Calculated properties

Within HSE06 on r2SCAN geometries, an O atom (neighbours Ga at 1.78 Å (which has 3 O), Ga at 1.92 Å (5 O), Ga at 1.94 Å (5 O); 3.02 Å from the defect) at an O vacancy with one H 2.1 Å away (charge 0; as H on metal; the missing O was bonded to 3 Ga; the metals nearest to the vacant site are Ga at 1.1 Å, Ga at 1.8 Å, Ga at 3.0 Å, Ga at 3.5 Å and Ga at 3.7 Å) in Ga2O3 with an amorphous structure (remark: not checked against measurements; a learned potential made the glass; this form is never the stable one in HSE06) is found to have a ¹⁷O a_iso of -43.0 MHz, a principal ¹⁷O hyperfine coupling constant of smallest magnitude of -29.6 MHz, a principal ¹⁷O HFCC (middle in magnitude) of -29.7 MHz and a ¹⁷O hyperfine principal value (largest in magnitude) of -69.6 MHz.
Scandium on the tungsten site in WO3 [P21/c] was studied in DFT-HSE06 (remark: this charge state isn't settled), where its d_min(Sc–O), q = +3 equals 1.87 Å, its Sc off-site displacement, q = +3 equals 0.79 Å, its d_min(Sc–O), q = +2 equals 1.90 Å, its Sc off-site displacement, q = +2 equals 0.80 Å, its d_min(Sc–O), q = +1 equals 1.95 Å and its Sc off-site displacement, q = +1 equals 0.57 Å.
the reaction of SiH2I2 with SiHCl3 to form SiH2ISiCl3 and HI in the gas phase was studied in transition-state theory with Eckart tunneling on ωB97M-V//ωB97X-D3(BJ) (remark: not checked against measurements), where its log10(k∞/cm³ molecule⁻¹ s⁻¹) at 100 °C equals -48.3, its log10(k∞/cm³ molecule⁻¹ s⁻¹) at 200 °C equals -41.2, its log10(k∞/cm³ molecule⁻¹ s⁻¹) at 300 °C equals -36.6 and its log10(k∞/cm³ molecule⁻¹ s⁻¹) at 400 °C equals -33.3.
a single Pb atom adsorbed on monolayer 1T-SnS2 was studied in DFT-PBEsol (remark: the same calculation in r2SCAN+rVV10 missed its lab check on metal adatoms), where its adsorption energy relative to the free atom (negative = bound) equals -2.810 eV.
Within binary-encounter-Bethe (BEB) theory on Hartree-Fock orbitals with an ωB97M-V threshold, gaseous NiCl2(NHMe2) (name: dichloro(dimethylamine)nickel) (remark: not checked against measurements; its ionization threshold is unsure) is found to have a total ionisation cross section σ_ion for 10 eV electrons of 0.00760 Å² and a total ionisation cross section σ_ion for 12 eV electrons of 0.260 Å².
Indium diffusing by the vacancy mechanism in Ti2N [P42/mnm] (on Ti's site, paired with a vacancy of Ti) was studied in optB86b-vdW on r2SCAN geometries (remark: not checked against measurements; activation energies built on it missed their lab check), where its Em along [001] equals 2.33 eV, its upper bound on the barrier to 3D long-range migration, Em equals 2.95 eV and its maximum saddle-point energy of the dopant-moving jumps, with the lowest dopant–vacancy pair as zero equals 0.65 eV.
Within DFT-r2SCAN, Pd on Li's site in ferroelectric LiTaO3 [R3c] is found to have a QTAIM charge of the Pd atom with the defect in the +3 charge state of 1.50 e, a QTAIM charge of the Pd atom with the defect in the +2 charge state of 1.27 e, a QTAIM charge of the Pd atom with the defect in the +1 charge state of 1.05 e, a QTAIM charge of the Pd atom with the defect in the 0 charge state of 0.65 e and a QTAIM charge of the Pd atom with the defect in the -1 charge state of 0.24 e.
Within ωB97M-V//ωB97X-D3(BJ), the gas-phase dissociation TeH(NHtBu)⁻ (in loosely held pieces) → TeH⁻ + NHtBu (remark: not checked against measurements) is found to have a ΔE of dissociation at 0 K of 0.45 eV.
the elementary step CH3OH* → CH2OH* + H* on F-covered Rh(111) with 11.9 preadsorbed F atoms per nm² (1.01 nm² cell) was studied in RPBE//rev-vdW-DF2 (remark: includes a transfer of charge that depends on the cell, and is probably overstated; the barrier may be too high, as the path starts above the reactants' lowest state; only an estimate, as no saddle converged), where its Ea of the reverse step, with the products adsorbed apart as the reference equals 1.73 eV.
Within r2SCAN+rVV10, a cubic-derived (Fm-3m) HfO2 (111) film with 5 layers of metal ions and vacuum on both sides (with 2 H2O taken up on each face per 44 Å² cell) (remark: not checked against measurements; the film left that phase as it relaxed, and what it became depends on the search; sensitive to the arrangement of H) is found to have a cation interlayer distance d_1,2, counted from the higher-vacuum-level face of 3.023 Å, a cation interlayer distance d_2,3, counted from the higher-vacuum-level face of 3.014 Å, a cation interlayer distance d_3,4, counted from the higher-vacuum-level face of 3.026 Å and a cation interlayer distance d_4,5, counted from the higher-vacuum-level face of 3.069 Å.
gaseous PdMe2(PMe3)⁺ (doublet, rearranged, cation of: dimethyl(trimethylphosphine)palladium) was studied in ωB97X-D3(BJ), where its shortest Pd–C distance equals 2.514 Å and its palladium–phosphorus distance equals 2.250 Å.
Ge at a Σ = 5 (001) twist boundary in fcc Ir (one solute atom per 0.74 nm²) was studied in RPBE (remark: only its sign in r2SCAN was checked against measurements), where its Rice-Wang change in cleavage work per impurity atom (negative when embrittling), impurity left in place on cleavage equals -1.14 eV.
Within RPBE on rescaled r2SCAN geometries, a self-supporting film (orientation (111), thickness 1.18 nm) of Mo [Im-3m] (13 atomic layers, with 5.8 Cl atoms/nm² adsorbed in an ordered layer on the top face, 300 K, current along [1-21]) (remark: not checked against measurements) is found to have a Sharvin conductance per unit width of 6.62 G₀/nm, a Sharvin conductance per unit area of 0.431 ×10¹⁵ S/m², a conductance per unit cross section relative to bulk in the ballistic limit of 0.356, a ratio of electrical conductivity to that of the bulk for a common constant relaxation time of 0.118 and a fraction of the adsorbate-free film's ballistic conductance along the same lattice direction of 0.862.
Within rev-vdW-DF2//r2SCAN+rVV10, the reaction HCl(g) → Cl(surface) + 1/2 H2(g) on Cl-adsorbed In0.5Ga0.5As(110) (θ = 4.1 Cl/nm², initially adsorbate-free surface) (1.46 nm² cell) (remark: r2SCAN+rVV10 missed its lab check on metals; a rebuilt layer, which a real surface needn't reach; the alloy is an ordered stand-in) is found to have a mean ΔE_rxn from zero up to this coverage of -0.87 eV.
polar orthorhombic (Pca2_1) Hf0.5Zr0.5O2, La on 6.25% of cation sites, Gd on 6.25% of cation sites, compensating O vacancies on 3.12% of O sites (stress-free, one quasi-random Hf14Zr14La2Gd2O62 cell, single domain, axis 1 the long one and 3 along the polarization as counted from fluorite) was studied in r2SCAN+rVV10 (remark: not checked against measurements), where its piezoelectric strain coefficient d33 equals -1.9 pm/V, its piezoelectric strain coefficient d31 equals 0.0 pm/V, its piezoelectric strain coefficient d32 equals -2.3 pm/V, its piezoelectric strain coefficient d15 equals 2.3 pm/V, its piezoelectric strain coefficient d24 equals 9.2 pm/V and its effective thin-film piezoelectric constant d33,f, clamped in plane, along c equals -2.73 pm/V.
Within DFT-HSE06, interstitial C near the SiO2 interfaces with the +c and −c polar faces of 4H-SiC (interface model 3) (5.0 Å into the amorphous SiO2 from interface 2, the C face, (000-1), of 4H-SiC against SiO2, bonded to 1 O + 1 Si at charge +2, bonded to 1 O + 2 Si at charge -2) (remark: one site in one model; a metastable level; includes a wider rearrangement of the stack; this method missed its lab check) is found to have a Franck–Condon level for +1 → 0 above the valence band top of 4H-SiC of 1.31 eV, a relaxation energy after the vertical transition from charge +1 to 0 of 1.22 eV and a configuration-coordinate difference ΔQ between the +1 and 0 charge states of 1.8 amu^½ Å.
substitutional S at the Si site 2.6 Å below the Si/Ti-terminated Ti5Si3(0001) surface was studied in RPBE on rescaled rev-vdW-DF2 geometries (remark: the same calculation in rev-vdW-DF2 missed its lab check on pure metals), where its ΔE for host + H2S(g) → host with S replacing one Si + H2(g) + Si(s) equals -0.10 eV.
Within r2SCAN+rVV10, H-capped 4H-SiC(000-1) with 1.0 H per nm² swapped for Cl (one H on every top C before exchange) (0.98 nm² cell) (remark: on the hexagonally stacked one of this polytype's two terraces; this method missed its lab check on level shifts) is found to have a highest occupied state of the slab's upper half relative to the vacuum level of -4.56 eV and a conduction band minimum of the slab's upper half relative to vacuum of -1.70 eV.
Within HSE06 on r2SCAN geometries, substitutional Ga on the P site at the P-core 30° Shockley partial in InP [F-43m] (Burgers vector 1/6⟨112⟩, line along ⟨110⟩, glide plane (111), core structure: glide set, with its core atoms paired along the line, one defect per 16.7 Å of line) (remark: the same calculation in r2SCAN missed its lab check in Si) is found to have a defect–dislocation binding energy at EF = EV + 0.55 eV, positive for attraction of 1.41 eV and a defect–dislocation binding energy at EF = EV + 1.29 eV, positive for attraction of 1.25 eV.
Within DFT-r2SCAN, Zn on Ru's site in amorphous Ru46W28N26 (mean over sites) (remark: a learned potential made the glass) is found to have a Zn Bader charge of 0.39 e, an atoms-in-molecules (AIM) volume of Zn of 10.9 Å3, a Zn magnetic moment of 0 μB and a distance between Zn and the closest atom of 2.10 Å.
Within optB88-vdW//rev-vdW-DF2, the elementary step SiCl3N(C(CH3)(NCH3))(CH3)* → SiCl3* + Me-amd* on Ni/Si-terminated NiSi(010), axis setting b < a < c (Me-amd: N,N'-dimethylacetamidinate) (remark: not checked against measurements; a lower, chelated state may have been missed) is found to have a reaction energy relative to isolated adsorbed species, without coadsorbate interactions of -1.05 eV.
Barium on the zirconium site in monoclinic ZrO2 [P21/c] (net spin 0 μB at charge 0 and 1 μB at charge -1) was studied in DFT-r2SCAN (remark: one charge is never the lowest (negative U); such values missed their lab check), where its effective harmonic phonon energy of the q = 0 potential energy curve in the 0/-1 configuration coordinate diagram equals 43 meV and its effective harmonic phonon energy of the q = -1 potential energy curve in the 0/-1 configuration coordinate diagram equals 28 meV.
Within DFT (LDA), a (100) TiO2/ZrO2 SL (anatase) (2 and 2 cation planes in turn, stress-free, space group Pc) (remark: not checked against measurements; its symmetry isn't settled) is found to have a computed band gap of 2.77 eV.
the gas-phase dissociation W(NtBu)(NMe2)⁺ → W(NtBu) + NMe2⁺ (rearranged) was studied in ωB97M-V//ωB97X-D3(BJ) (remark: not checked against measurements; a ground state's spin is unsure; spin-contaminated), where its ΔE of dissociation at 0 K equals 2.97 eV.